We ran r2SCAN+rVV10 on an N atom (in NH2; bonded to 2 H, and to C of the surface; accepting an H bond from O, donating an H bond to O) of reacted NH3 (split into CH5N (with CH3 from the slab, with no bond to the surface) and H (on O)) on OCH3-functionalized α-cristobalite SiO2(101) (4.9 groups/nm²) (coverage 0.61 per nm²) (remark: other products may be lower) and found that its shortest N–H bond length is 1.01 Å, its maximum N–H bond length is 1.02 Å, its bond length between adsorbate N and surface C is 1.47 Å, its H···A distance as acceptor A in O–H···A is 1.61 Å, its H···A contact length of the donated hydrogen bond (A = O) is 2.22 Å and its Δz above the uppermost heavy atom of the adsorbate-free surface is 0.3 Å.
We ran RPBE//rev-vdW-DF2 on the bond-breaking step CH3CH(CH3)OH* → CH3CH(CH3)O* + hydrogen adatom on molybdenum (110) with a preadsorbed CO density of 10.7 nm⁻² (1.12 nm² cell) (remark: the reactant is unbound in this method, so this means little) and found that its activation energy (E_a) relative to the adsorbed reactant state is 2.57 eV.
We ran LAK ΔSCF on r2SCAN geometries on an added O atom (bonded to 2 Ti at 1.82 to 1.95 Å and 1 Ta at 2.18 Å; 1.8 Å into the amorphous Ta2O5 from the electrode's outer plane) at interstitial O (1.8 Å into the amorphous Ta2O5 from the electrode's outer plane) in a stack of TiN(001)/a-Ta2O5/TiN(001) (+5.2 O/nm²) (remark: atoms' shifts narrowly missed their lab check; one small model of the interface; includes a wider rearrangement of the stack; the shift's zero is unsure by a few tenths of an eV) and found that its O 1s CLS vs. the mean BE 3–5.5 Å from the metal in defect-free a-Ta2O5 is -0.59 eV.
We ran HSE06 on the Mg–Cl complex (Mg_{Zr}–Cl_{O}) in m-zirconium oxide (charge -2, spin 1/2, on the O site with 3 Zr at a mean 2.09 Å, about C1 symmetry, nucleus: O with 4 Zr at 2.12 to 2.29 Å, 2.12 Å from the atom with the most spin) and found that its principal component of A(¹⁷O) with the smallest absolute value is 6.56 MHz, its oxygen-17 hyperfine interaction tensor eigenvalue with the middle absolute value is 9.12 MHz, its principal component of A(¹⁷O) with the largest absolute value is -11.9 MHz and its core-polarization contribution to the ¹⁷O isotropic hyperfine coupling constant is 3.06 MHz.
When a w-Al0.67Sc0.33N(0001) capacitor (Pt(111) electrodes, shorted, V = 0) (8 cation planes thick, ordered alloy with zigzag chains of the rarer cation, fcc Pt strained to fit the film, abrupt single-domain model, with Ta in place of the metal of the electrode's first plane at its top interface, polarized away from the top interface, planes counted from the interface that the polarization points away from) is calculated with r2SCAN+rVV10 (remark: not checked against measurements; an electrode reconstructed), the mean Bader charge per cation in cation plane 1 is 2.16 e, the mean Bader charge per cation in cation plane 2 is 2.23 e, the mean Bader charge per cation in cation plane 3 is 2.23 e, the mean Bader charge per cation in cation plane 4 is 2.22 e, the mean Bader charge per cation in cation plane 5 is 2.22 e and the mean Bader charge per cation in cation plane 6 is 2.22 e.
When an Al atom (in AlCl2; bonded to 2 Cl, and to 2 O of the surface) of the adsorbed product of the step O-H* + AlCl3 → O-AlCl2* + HCl on amorphous HfO2 with 6.7 OH groups/nm² (coverage 0.84 per nm²) is calculated with r2SCAN ΔSCF on r2SCAN+rVV10 geometries (remark: its lab check passed, but had no case like this; one small patch, and a learned potential made the glass; its calibration, in a metal, may not carry over; the product may have lower forms), the Al 2p3/2 core-level binding energy (CLBE, from the surface's pre-adsorption vacuum level, aligned to one measured peak) is 78.78 eV.
When an O atom (bonded to C and Ru; O-C 1.27 Å, O-Ru 2.05 Å) of intact adsorbed Ru(acac)3 on clean (0001) surface of ruthenium (coverage 0.63 per nm²) is calculated with PBEsol ΔSCF on r2SCAN+rVV10 geometries (remark: its lab check passed, but had no case like this; partly dissociated, with a bond stretched by over 18%; a charge-transfer final state, so the main line may lie higher), the O 1s BE (vs. E_F, one-point calibration to experiment) is 531.48 eV.
We ran HSE06-D3(BJ) on r2SCAN+rVV10 geometries on a bilayer of GaSe-type GaInSe2 (Se-Ga-In-Se from the bottom) on SnSe2 midway between AbC AccA and AbC BaaB stacking (sites lettered from the bottom, anions in capitals, strained to a common lattice) (remark: not checked against measurements) and found that its Δφ (electrostatic potential in vacuum, above minus below) is -246.0 mV.
We ran TASK on r2SCAN geometries on crystalline GaSb (F-43m) containing 6.25 Cd_Ga impurities per hundred Ga sites (1.1×10²¹ cm⁻³) (periodic array of neutral dopants, at the undoped r2SCAN+rVV10 lattice, no spin-orbit coupling) (remark: not checked against measurements) and found that its energy difference between the valence band edge and the Fermi level (E_v − E_F) is 0.384 eV and its depth of E_F below the CB edge is 1.246 eV.
We ran r2SCAN+rVV10 on CH4 on OH/H-terminated GaN(10-10), one OH per top Ga and one H per top N (coverage 1.01 per nm², intact) (remark: not checked against measurements) and found that its adsorption energy (negative if bound) is -0.20 eV.
We ran r2SCAN+rVV10 on rocksalt-phase Al0.75Sc0.25N with charge-compensating vacancies on 2.08% of the cation sublattice and 2.08% of the N sublattice (stress-free, one quasi-random Al35Sc12N47 cell) and found that its average Bader charge per Al atom is 2.52 e, its average Bader charge per Sc atom is 1.89 e and its average Bader charge per N atom is -2.36 e.
We ran r²SCAN on the N–Al complex (N_{O}–Al_{Y}) in bixbyite yttrium(III) oxide (charge +4, C1 symmetry, local vibrational mode: the 5th highest of 6, mainly a stretch of O-Al) and found that its normalized kinetic energy distribution (KED) weight in the mode for a neighboring O atom 1.77 Å away from the defect's Al is 0.63, its fraction of the mode's kinetic energy localized on the defect's Al atom is 0.24, its normalized kinetic energy distribution (KED) weight in the mode for a neighboring O atom 1.75 Å away from the defect's Al is 0.04, its normalized kinetic energy distribution (KED) weight in the mode for a neighboring O atom 1.73 Å away from the defect's Al is 0.03 and its angle between ⟨111⟩ and the displacement of the defect Al atom is 11 °.
We ran RPBE ΔSCF on r2SCAN+rVV10 geometries on a C atom (bonded to N and 3 C) of intact adsorbed tBuNH2 on p(2×2)-O/Ir(111) (0.25 ML, fcc hollow) (coverage 0.98 per nm²) (remark: its lab check passed, but had no case like this) and found that its C 1s BE (vs. E_F, one-point calibration to experiment) is 285.90 eV.
We ran rev-vdW-DF2 on a bilayer of GaSe-type GaInS2 (S-In-Ga-S from the bottom) on ZrS2 in AbC AbbA stacking (sites lettered from the bottom, anions in capitals, strained to a common lattice) (remark: not checked against measurements) and found that its VBM relative to the vacuum level above is -6.199 eV and its conduction band minimum relative to the top vacuum level is -5.082 eV.
We ran r²SCAN on a Zn atom (bonded to 4 O; 3.19 Å from the defect) at an O vacancy holding one H (charge -1; as H on metal; the missing O was bonded to 1 In and 3 Zn; nearest metals Zn at 1.9 Å, Zn at 2.1 Å, Zn at 2.1 Å, In at 2.2 Å and Zn at 3.1 Å) in amorphous In-Zn mixed oxide with a molar In-to-Zn ratio of 1:3 (remark: such values missed their lab check; a learned potential made the glass; it may ionize in a larger cell; metals trap two of the electrons, and in HSE06 such forms are almost never as stable as charge +1) and found that its ⁶⁷Zn quadrupole coupling constant (C_Q) is -20.1 MHz and its quadrupolar asymmetry is 0.16.
When layered hexagonal AlN doped with 8.33 cat% Sb, held flat (stress-free, one quasi-random Al44Sb4N48 cell) is calculated with HSE06 on r2SCAN+rVV10 geometries (remark: not checked against measurements), the energy relative to the wurtzite phase is 293.9 meV per formula unit.